MS1 predicts that trigonal MoVP2 (10-10) (P-3m1) (film thickness 10.9 Å) has a work function φ of 4.83 eV.

PBEsol gives tetragonal InAg3Ca (100) (I4mm) (film thickness 8.2 Å) a work function φ of 3.79 eV.

r2SCAN gives Ga replacing Hg in stannite HgCu2SiTe4 (I-42m) (1 out of 5) a unit-cell parameter a of 6.141 Å, a c-axis lattice parameter of 11.85 Å, an average of the 4 shortest interatomic distances from the doping site of 2.742 Å and a volume change per atom of -0.215 %.

PET-MAD-S 1.6 (machine-learned potential) gives orthorhombic Ga5AlAg2Ca2 (Amm2) a volume per atom of 20.3 A^3/atom.

HSE06 predicts that Pb replacing Sn (next to 1 Ge and 3 Sn) in monoclinic Sn5Ge2Si5 (Pm) (1 out of 10) (remark: doubtful: it includes the strain energy of another functional's geometry) has a substitution energy of 0.59 eV.

MGGAC gives L12 Co3Ta (Pm-3m) a DOS within ~0.4 eV of E_F of 0.697 states/eV per atom.

HSE06 gives the (100) surface of LiEuO2 (Pnma) (16.9 Å film) (remark: doubtful) a conduction band minimum below the vacuum level of 3.46 eV.

MACE-MPA-0 (machine-learned potential) predicts that orthorhombic Ga2AuMn (Pmma) has a volume per atom of 16.3 A^3/atom.